PtPd2Te4Se2 (space group Cm, #8), S_Se (next to 3 Pd), 1 in 6 | LDA (remark: doubtful: the average over energy may be far from the value at the Fermi level itself, and can even change the other way) | density of states within about 0.4 eV of the Fermi level: 0.411 states/eV per atom
SrPdSb (space group P-6m2, #187), (11-20) surface, 4.5 Å film | GGA-PBEsol | work function: 4.05 eV
AlGa3P4S12Se4 (space group P1, #1) | PET-MAD-S 1.6+D3(BJ) (machine-learned potential) | shear modulus (Hill average): 18.42 GPa | Young's modulus (Hill average): 45.33 GPa | highest zone-centre vibration of the computed cell: 547.8 cm⁻¹ | energy of mixing from AlPS3Se and GaPS3Se in the P1 structure: 0.001 meV/atom | Poisson's ratio (Hill average): 0.231 | longitudinal speed of sound in a polycrystal: 4.066 km/s
anti-B-sesquioxide-type Mg3N2 (space group C2/m), (100) surface, 15.3 Å film | r²SCAN+rVV10 (remark: doubtful: it includes the strain energy of another functional's geometry) | surface energy: 1.77 J/m²
CaMg4Sn3 (space group P4/mmm, #123), neutral Ca_Sn (8-fold site), 32-atom cell, from the pure elements | BEEF-vdW (remark: doubtful: it includes the strain energy of another functional's geometry) | formation energy: 3.28 eV
Pt4Ag5 (space group I4/mmm, #139), (1 0 0) surface, 8.5 Å film | HSE (remark: doubtful: it includes the strain energy of another functional's geometry) | surface energy: 1.26 J/m²
Y2MnSe2S2 (space group Imma) | PET-OMat-S (machine-learned potential) | transverse speed of sound in a polycrystal: 2.323 km/s | elastic Debye temperature: 261.8 K
La3Pd2CuAl3 (space group P31m, #157), Gd_La, 1 in 9 | HSE | density of states within about 0.4 eV of the Fermi level: 0.427 states/eV per atom | spin polarisation near the Fermi level: 0.43 % | net spin moment of the cell: 7.213 μB | largest spin moment on one atom: 7.143 μB
InGa3N2As2 (space group P3m1, #156), (11-20) surface, 3.6 Å film | HSE03 (remark: doubtful: it includes the strain energy of another functional's geometry) | surface energy: -0.11 J/m²
CaRhBi2 (space group P4/nmm, #129) | AM05 | density of states within about 0.4 eV of the Fermi level: 0.615 states/eV per atom
NiS2 (nickel disulfide), Pt_Ni in a sheet, 1 in 8 | HSE | electron affinity: 3.87 eV
Ca4IrO6 (space group R-3c, #167), Sr_Ca (8-fold site), 1 in 16 | r²SCAN | net spin moment of the cell: 4 μB | largest spin moment on one atom: 0.528 μB
ZrSnTeS3, sheet | GGA-PBEsol (remark: doubtful) | work function: 5.57 eV
Ti5Ru6Al (space group Immm, #71), neutral Ti_Ru (next to 2 Al and 6 Ti), 24-atom cell, from the pure elements | MACE-MPA-0 (machine-learned potential) | formation energy: 1.72 eV
K8Na3Tl13 (space group R-3m, #166), Cs_K (12-fold site), 1 in 8 | GGA-PBEsol | density of states within about 0.4 eV of the Fermi level: 0.454 states/eV per atom
ordered Sc0.4In0.6N (space group R3m, #160) | DD-r²SCANH | computed widest gap near the Fermi level: 2.041 eV | computed gap between filled and empty levels: 2.041 eV
BaAu (space group Pnma, #62), Cu_Au, 1 in 16 | r²SCAN | substitution energy: 1.61 eV
HfNbInC (space group P-3m1, #164), neutral Nb_i, 32-atom cell | vdW-DF-cx | density of states within about 0.4 eV of the Fermi level: 0.433 states/eV per atom
MnSn2 (space group I4/mcm), Ru substituting for Mn, 25% Ru | r²SCAN | density of states within about 0.4 eV of the Fermi level: 0.428 states/eV per atom | spin polarisation near the Fermi level: -15.07 % | net spin moment of the cell: 8.46 μB | largest spin moment on one atom: 3.430 μB
In8P5Sb3 (space group Pm), neutral P-on-Sb antisite (site 2 of 3), 32-atom cell, from the pure elements | GGA-PBEsol | formation energy: -0.47 eV
Sb4Se3Te3 (space group Immm), (010) surface, 9.1 Å film | HSE | density of states within about 0.2 eV of the Fermi level: 0.432 states/eV per atom
Ga2V2O7 (space group C2/m, #12), (0 1 0) surface, 4.3 Å film | LDA | largest spin moment on one atom: 0.828 μB
BaWN3 (space group P1, #1), neutral V_Ba (site 1 of 2), 30-atom cell | r²SCAN+rVV10 (remark: doubtful: the run may have ended in a false, metastable or unconverged electronic or spin state) | net spin moment of the cell: 2 μB
6H-BaFeO3 (space group P63/mmc, #194), Ag_Fe (site 1 of 2), 1 in 6 | MN12-SX | net spin moment of the cell: 17 μB | largest spin moment on one atom: 4.125 μB
RuCuZn2 (space group Fm-3m, #225) | HSE (remark: doubtful: it includes the strain energy of another functional's geometry) | formation energy: -0.06 eV per atom
Mn2B (dimanganese boride) (space group I4/mcm, #140) | HSE | density of states within about 0.4 eV of the Fermi level: 0.582 states/eV per atom
Zr5Pb3 (space group P63/mcm, #193), Ti_Zr (8-fold site), 1 in 20 | SG4 (remark: doubtful: it includes the strain energy of another functional's geometry) | substitution energy: 0.23 eV
Sr2TiRuO6 (space group Fm-3m, #225) | SevenNet-0 (machine-learned potential) | bulk modulus: 156 GPa
ordered CaSe0.8Te0.2 (space group I4/m, #87), (0 0 1) surface, 9.0 Å film | r²SCAN | ionization potential: 4.93 eV
InSnSb (space group P3m1), Ga substituting for Sn, 11.1% Ga | LAK | density of states within about 0.4 eV of the Fermi level: 0.399 states/eV per atom
ordered Ga0.375Al0.625As (space group Cm, #8), neutral Ga_i, 64-atom cell, from the pure elements | LDA (remark: doubtful: it includes the strain energy of another functional's geometry) | formation energy: 2.22 eV
TiPd4 (space group I4/m, #87) | HSE | computed band gap: 0.00 eV